DFT results

| crystal | space group | system | theory | remark | net μ$_{spin}$ per cell [μ_B] | largest local spin magnetic moment μ$_{spin}$ [μ_B] |
|---|---|---|---|---|---|---|
| InPd$_2$SbTi$_2$ | #43 | Vac$_{\mathrm{Ti}}^{0}$, periodic cell with 24 atoms | N12 | doubtful | 0.448 | 0.043 |